The (110) surface of half-Heusler TiNiGe (F-43m) (11.9 Å film) was studied in MACE-MPA-0 (machine-learned potential), where its surface energy equals 1.82 J m-2.
Within DFT-HSE06, a neutral missing vanadium atom in V<sub>2</sub>Rh<sub>9</sub>Al (P4/mmm, #123) (relative to the pure elements, supercell of 48 atoms) (remark: doubtful: it includes the strain energy of another functional's geometry) is found to have a formation energy of 4.34 eV.
Within DFT-HSE06, Cu<sub>2</sub>CoSiO<sub>5</sub> (C2/m, #12) (remark: doubtful: the run may have ended in a false, metastable or unconverged electronic or spin state) is found to have a calculated width of the largest electronic gap close to E<sub>F</sub> of 3.277 eV and a calculated highest occupied to lowest unoccupied eigenvalue gap of 3.277 eV.
A two-dimensional structure of ReSTe (P-1, #2) (2L) was studied in r²SCAN+D3(BJ), where its cleavage energy equals 0.45 J m-2.
Nb<sub>4</sub>MnFe<sub>3</sub> (Im-3m, #229) was studied in DFT-r2SCAN, where its net magnetization equals 0.44 μB/atom.
InGa<sub>4</sub>P<sub>3</sub>As<sub>2</sub> (I-4m2, #119) was studied in DFT-r2SCAN, where its lattice constant a equals 3.967 Å and its c-axis lattice parameter equals 28.27 Å.
In substituting for Al (3-fold site) in Ba3Al5 (P63/mmc) (1 in 20) was studied in WC, where its density of states within about 0.4 eV of the Fermi energy equals 0.498 states/eV per atom.
Within DFT-HSE06, Pb substituting for Pt in NbPt2 (Immm) (1 in 18) is found to have a density of states within about 0.4 eV of the Fermi energy of 0.383 states/eV per atom.
Within DFT-HSE06, the (010) surface of ZrTa2C3 (C2/c) (4.8 Å film) is found to have a density of states within about 0.2 eV of the Fermi energy of 0.372 states/eV per atom.
Within GAM, a neutral missing Zn atom (site 1 of 3) in Ca<sub>6</sub>Zn<sub>5</sub>Ga (Cmmm, #65) (calculated in a cell of 36 atoms) is found to have a density of states within about 0.4 eV of the Fermi energy of 0.682 states/eV per atom.
Within DFT-PBEsol, Ge on the Al site (site 1 of 3) in WAl<sub>5</sub> (P6<sub>3</sub>22, #182) (site fraction 1/40) is found to have a substitution energy of 0.68 eV.
A two-dimensional structure of NiO<sub>2</sub> (P6<sub>3</sub>mc, #186) (3L) was studied in r²SCAN+D3(BJ) (remark: doubtful: two programs disagree under rVV10), where its hole effective mass (harmonic mean over directions) equals 2.863 mₑ.
Ca4RuO6 (R-3c) was studied in DFT-HSE06, where its maximum site-projected spin moment equals 1.561 μ_B.
Within DFT-PBEsol, Ga substituting for Au (next to 2 Au and 10 Cu) in Au3Cu13 (Amm2) (1 in 6) is found to have a substitution energy of -0.48 eV.
Within DFT-PBEsol, a (110)-oriented surface of VFeGa (I4mm, #107) (6.0 Å thick film) is found to have a surface energy of 2.02 J m-2.
Within DFT-HSE06, Hf on the Zr site (14-fold site) in Zr<sub>5</sub>Ga<sub>4</sub> (P6<sub>3</sub>/mcm, #193) (site fraction 1/20) is found to have a density of states within about 0.4 eV of the Fermi energy of 0.693 states/eV per atom.